Crystal, Symmetry, System, Method, Remark, Result
cubic ZrCuHg₂, F-43m, +2% biaxial strain in the (001) plane, r²SCAN, -, "D(E) averaged from about 0.2 eV below to about 0.2 eV above E_F 0.397 states/eV per atom; average v_F 5.816 10⁵ m/s; strain energy 1.685 meV/atom; average in-plane normal stress (+ tensile, − compressive) 1.092 GPa"
tetragonal Ti₂Ta₂Ru₅Ni, P4mm, -, GGA-PBEsol, -, D(E) averaged from about 0.2 eV below to about 0.2 eV above E_F 0.711 states/eV per atom; spin polarization near the Fermi level -16.26 %; maximum site-projected spin moment 0.334 Bohr magnetons
hexagonal BP, P-6m2, -, rSCAN, -, D(E) averaged from about 0.2 eV below to about 0.2 eV above E_F 0.280 states/eV per atom; average v_F 16.07 10⁵ m/s
tetragonal LaSi₂, I4/mmm, -, SCAN, -, D(E) averaged from about 0.2 eV below to about 0.2 eV above E_F 0.381 states/eV per atom; average v_F 7.716 10⁵ m/s
tetragonal Ni₆ZnAlC₂, P4/mmm, -, GGA-PBE, -, D(E) averaged from about 0.2 eV below to about 0.2 eV above E_F 0.534 states/eV per atom
trigonal SiC, P3m1, -, r²SCAN+rVV10, -, D(E) averaged from about 0.2 eV below to about 0.2 eV above E_F 0.162 states/eV per atom
cubic VNiSi, F-43m, on the lattice of TaNiSi, LAK, -, D(E) averaged from about 0.2 eV below to about 0.2 eV above E_F 1.145 states/eV per atom; average v_F 1.425 10⁵ m/s; spin polarization near the Fermi level 99.87 %; maximum site-projected spin moment 1.128 Bohr magnetons
MnP-type PtGe, Pnma, -, GGA-PBE, -, D(E) averaged from about 0.2 eV below to about 0.2 eV above E_F 0.260 states/eV per atom
monoclinic SnC₇, Cm, -, GGA-PBEsol, -, D(E) averaged from about 0.2 eV below to about 0.2 eV above E_F 0.216 states/eV per atom
monoclinic PtNi₃Al₄, Pm, -, r²SCAN+rVV10, -, D(E) averaged from about 0.2 eV below to about 0.2 eV above E_F 0.337 states/eV per atom
tetragonal KCuCrN₂, P-4m2, on the lattice of KCuWN2, GGA-PBE, doubtful, D(E) averaged from about 0.2 eV below to about 0.2 eV above E_F 0.371 states/eV per atom
hexagonal ScAuGe, P6₃mc, +3% biaxial strain in the (11-20) plane, r²SCAN, "doubtful: the average over energy may be far from the value at the Fermi level itself, and can even change the other way", D(E) averaged from about 0.2 eV below to about 0.2 eV above E_F 0.371 states/eV per atom